rhombohedral GeSb2Te4(10-11) surface [R-3m], 11.0 Å thick layer by DFT-LDA → computed band-gap energy 0.00 eV
trigonal Al2BPAs2(11-20) surface [P3m1], 5.6 Å thick layer by r2SCAN meta-GGA → VBM depth below vacuum 4.94 eV
Ir3RhCo4 [R3m] by DFT (PBEsol) → V/N 12.5 Å3/atom
rutile IrO2, Cu_Ir, 1 of 16 replaced by DFT (PBEsol) → DOS within ~0.4 eV of EF 0.513 states/eV per atom, spin polarization near the Fermi level -4.17 %, net spin magnetisation per cell 1.377 Bohr magnetons, maximum atom-resolved spin moment 0.572 Bohr magnetons
Ba2PtNi [R3m] by HSE06 hybrid DFT → magnetic moment 0.05 μ_B/atom
MnCo4In [F-43m], neutral Mn vacancy, 24-atom cell, from the pure elements by r2SCAN+rVV10 → formation energy E_f 2.29 eV
tetragonal intermetallic Y5PdCu4 [P4/mmm] by r2SCAN meta-GGA → a 3.487 angstrom, cell parameter along the c axis 17.18 angstrom
LaRhSiN [P4/nmm], (100) surface, 7.9 Å film by DFT-LDA (remark: doubtful: it includes the strain energy of another functional's geometry) → specific surface energy 1.71 J m-2
In4NP3 [Amm2], Si substituting for In (next to 4 P), 1 in 16 by TM (remark: doubtful: it includes the strain energy of another functional's geometry) → energy of substitution -1.06 eV
tetragonal intermetallic FePd4(110) surface [I4/m], 4.3 Å thick layer by optPBE-vdW → magnetic moment 0.92 μ_B/atom
tetragonal MnPtNi2N (manganese platinum nickel nitride) [P4/mmm] by r2SCAN meta-GGA → a 3.808 angstrom, cell parameter along the c axis 7.753 angstrom
monoclinic Sn3Ge7Si2 [Cm], neutral v_Ge (site 5 of 7), periodic cell with 36 atoms by DFT (PBEsol) → DOS within ~0.4 eV of EF 0.215 states/eV per atom